Calculated properties

formula	system	theory	remark	result
Si(110), with one F on each top Si atom	etch step (*Si)(*SiF)SiF2 + Cl(g) → (*Si)SiClF2 + *SiF• (Cl• breaking the Si-Si chain bond; once the site has reacted with 1 F2), 1.25 nm² cell	r²SCAN+rVV10	without the halogen atom's spin-orbit coupling	ZPE correction to the reaction energy (separated reactants → product) 0.04 eV
F-terminated Ge(110) (one F per surface Ge atom)	etch step (*Ge)GeF3 + HF(g) → *GeH + GeF4(g) (HF breaking the last Ge-Ge back bond; once the site has reacted with 2 F2), periodic slab with a lateral area of 1.36 nm²	r²SCAN+rVV10	may include the relief of strain in an etched pit; other bonds change too	zero-point energy correction to the reaction energy from separated reactants to separated products -0.01 eV